Calculations on splitting of CH3C(CH)O* into co-products CH3CO* and CH* on the (110) face of tungsten with rev-vdW-DF2 (remark: not checked against measurements) yield a ΔE of reaction with adsorbates at infinite separation of -0.80 eV.
Calculations on Ca-alloyed RP Sr3Ti2O7 (4 Sr → Ca per 2 f.u.) (lowest arrangement found, stress-free, space group Cmc21, the ideal Ruddlesden-Popper cell's axes a ≤ b, single domain at 0 K and fixed strain) with DFT (PBEsol) (remark: the same calculation in r2SCAN+rVV10 missed its lab check; the field probably drives it into or near another form; the cell is polar, so this may be a frozen ferroelectric's response) yield a secant permittivity along b between ±1 MV/cm of 96.0, a ΔPb at 1 MV/cm (stiffer polarity) of 5.83 μC/cm², a stored energy density at 1 MV/cm along the b axis for the stiffer field polarity of 2.72 J/cm³, a field-induced polarization at 1 MV/cm along b in the softer sense of 10.99 μC/cm² and an energy stored per unit volume in a 1 MV/cm field along the softer of the ±b directions of 6.37 J/cm³.
Calculations on Na_i in a-C:H with 36 at.% H (q = +1, EF = Eg/2 above the VBM, average of the lowest-energy sites of all cells) with PBEsol on r²SCAN geometries (remark: not checked against measurements; the glass is a bond-switching model) yield an incorporation energy with respect to bulk Na of 0.14 eV and an E_sol (ref. free Na atom) of -1.02 eV.
With DFT (r2SCAN), we obtain for a copper-for-aluminum substitution in niobium trialuminide in I4/mmm, No. 139 (D0_22-ordered, aluminum site at Wyckoff 2b) (remark: not checked against measurements) a relative formation energy of Cu (most stable site = 0) under extreme Al-rich conditions, at which a native defect forms at no energy cost of 1.48 eV, a relative formation energy of Cu (most stable site = 0) under extreme Nb-rich conditions, at which a native defect forms at no energy cost of 0.23 eV and a formation energy relative to the most stable Cu site, at the midpoint of the chemical potential range of 0.23 eV.
With B2GP-PLYP-D3(BJ)//ωB97X-D3(BJ), we obtain for the gas-phase dissociation Ga(tBu)3 → Ga(tBu)2 + tBu (remark: not checked against measurements) a BDE at 0 K of 2.57 eV.
Calculations on the bare hexagonal La2O3(0001) surface with HSE06 ΔSCF on r²SCAN+rVV10 geometries (remark: its lab check passed, but had no case like this; the substrate's O line converged slowly) yield a BE(O 1s) relative to E_vac for interior atoms ~5 Å beneath the surface (single-line experimental calibration) of 533.09 eV.
Calculations on aniline adsorbed on bare α-MoO3(010) (associative (non-dissociative) adsorption at 0.77 nm⁻²) with HSE06-D3//r²SCAN+rVV10 (remark: the gap nearly closes, so it's sensitive to the cell and method) yield an adsorption energy, defined as E(adsorbate/surface) − E(surface) − E(free adsorbate) of -0.50 eV.
With r²SCAN-D4//ωB97X-D3(BJ), we obtain for the reactant complex (RC) for the ligand-exchange reaction AlCl3 + Zn(C2H5)2 → Al(C2H5)Cl2 + Zn(C2H5)Cl in the gas phase (spin multiplicity 1) (remark: not checked against measurements) an enthalpy minus the summed enthalpies of the isolated reactants, all at 298 K of -45.5 kJ/mol.
With r²SCAN-D4//ωB97X-D3(BJ), we obtain for the gas-phase dissociative ionization e⁻ + AlH2Et → AlHEt⁺ + H + 2 e⁻ (remark: not checked against measurements) an Eth (thermochemical, 0 K) of 10.08 eV.
Calculations on the gas-phase dissociative electron attachment e⁻ + SiH(NHMe) → Si(NHMe)⁻ + H with CCSD(T)//ωB97X-D3(BJ) (remark: not checked against measurements; a ground state's spin is unsure) yield an Eth (thermochemical, 0 K) of 3.16 eV.
With r²SCAN+rVV10, we obtain for a freestanding HfO2 membrane with (-111) faces and 2 cation layers, derived from the monoclinic P21/c polymorph (relaxed in-plane lattice parameters, as-cut surface areas, clean surfaces) (remark: not checked against measurements; the k-mesh can miss a band edge) a mean electron affinity χ of the two faces, referenced to the bulk conduction band minimum of 2.68 eV.
With PBE0-D3(BJ)//ωB97X-D3(BJ), we obtain for the gas-phase ion-pair formation e⁻ + IrCp(SMe2) → Ir(SMe2)⁺ + Cp⁻ + e⁻ (remark: not checked against measurements; a ground state's spin is unsure) an Eth (thermochemical, 0 K) of 8.51 eV.